GaAl₃O₆ in Cm (-4.5% biaxial strain in the (010) plane, other dimensions held) was studied in PET-MAD-S 1.6 (machine-learned potential), where its minimum optical phonon frequency ω_min at the Γ point (imaginary modes negative) equals 167.1 cm-1.
Within PET-OMat-S (machine-learned potential), a two-dimensional (2D) nanosheet of GeSb₂Te₄ is found to have a minimum optical phonon frequency ω_min at the Γ point (imaginary modes negative) of 29.80 cm-1.
α-AlLiO₂ in R3̄m (-1.5% uniaxial strain along [0001]) was studied in r2SCAN, where its minimum optical phonon frequency ω_min at the Γ point (imaginary modes negative) equals 275.7 cm-1 and its mean electronic dielectric constant ε∞ equals 2.917.
Within r2SCAN, thenardite (Na2SO4) in Fddd is found to have a minimum optical phonon frequency ω_min at the Γ point (imaginary modes negative) of 83.60 cm-1.
Within PET-OMAD-S (machine-learned potential), Mg₃P in Pm3̄m is found to have a minimum optical phonon frequency ω_min at the Γ point (imaginary modes negative) of 69.81 cm-1.
Experimentally, ZrO2 (tetragonal, P42/nmc) has a refractive index of 2.05 (film, visible region, approximate). Experimentally, unstrained ZrO2 (tetragonal, P42/nmc) has an electronic permittivity of 4.9 (orientation average). Within PBE, ZrO₂ in P4₂/nmc (-0.75% biaxial strain in the (110) plane) is found to have a minimum optical phonon frequency ω_min at the Γ point (imaginary modes negative) of 85.53 cm-1, a mean electronic dielectric constant ε∞ of 5.504 and a mean long-wavelength refractive index of 2.346.
SnSi2O6 in C2 was studied in PET-MAD-S 1.6 (machine-learned potential), where its minimum optical phonon frequency ω_min at the Γ point (imaginary modes negative) equals 112.2 cm-1.
SrWO3 in Pm-3m (on the lattice of BaWO3) was studied in PET-OMAD-S (machine-learned potential), where its minimum optical phonon frequency ω_min at the Γ point (imaginary modes negative) equals 59.85 cm-1.